Computed values

* Langmuir–Hinshelwood step Zn(C<sub>2</sub>H<sub>5</sub>)<sub>2</sub>F* + MoO<sub>2</sub>F* → MoO<sub>2</sub>(C<sub>2</sub>H<sub>5</sub>)F* + Zn(C<sub>2</sub>H<sub>5</sub>)F* on Mo(110): r2SCAN+rVV10//rev-vdW-DF2 (remark: the same calculation in rev-vdW-DF2 missed its lab check; a bond is so stretched that an adsorbate may be little more than its pieces; the barrier may be far too high, as the path may not begin at the reactant's lowest pose; only an estimate, as no saddle converged) E<sub>a</sub> relative to separately adsorbed reactants 1.34 eV
* reaction of adsorbed cyclo[C(C)CHCHCHCH] with adsorbed O to adsorbed cyclo[C(C)CCHCHCH] and OH on Ru(0001): rev-vdW-DF2 (remark: this method missed its lab check) E<sub>a</sub> relative to separately adsorbed reactants 1.82 eV
* the reaction Ni(tmeda)Cl2* + H* → Ni(tmeda)Cl* + HCl* on Ni-terminated δ-Ni2Si(100) (axes b < a < c), tmeda: tetramethylethylenediamine: r2SCAN+rVV10//rev-vdW-DF2 (remark: the same calculation in rev-vdW-DF2 missed its lab check; only an estimate, as no saddle converged) E<sub>a</sub> relative to separately adsorbed reactants 0.90 eV
* the reaction NH3* + Br* → NH2* + HBr* on Si-terminated TaSi2(10-12): RPBE//rev-vdW-DF2 E<sub>a</sub> relative to separately adsorbed reactants 1.32 eV
* reaction Cu(cod)* + O* → Cu(cyclo[CH2CH2CHCHCH2CHCHCH])* + OH* on Cu(111), cod: 1,5-cyclooctadiene: optB88-vdW//rev-vdW-DF2 (remark: the same calculation in rev-vdW-DF2 missed its lab check; a lower minimum lies just before the saddle) E<sub>a</sub> relative to separately adsorbed reactants 0.69 eV
* the reaction TaCp(CO)4* + H* → Ta(CO)4* + CpH* on Al-terminated Al3Ta(110): r2SCAN+rVV10//rev-vdW-DF2 (remark: the same calculation in rev-vdW-DF2 missed its lab check; the surface itself rearranges; only an estimate, as no saddle converged) E<sub>a</sub> relative to separately adsorbed reactants 2.17 eV
* TiCl<sub>4</sub>(ads) + AlH<sub>2</sub>(ads) → AlH<sub>2</sub>Cl(ads) + TiCl<sub>3</sub>(ads) on Al-terminated γ-TiAl(110): RPBE//rev-vdW-DF2 E<sub>a</sub> relative to separately adsorbed reactants 0.39 eV
* NH<sub>2</sub> + O → NH + OH reaction with all species adsorbed on W(110): rev-vdW-DF2 (remark: this method missed its lab check) E<sub>a</sub> relative to separately adsorbed reactants 1.12 eV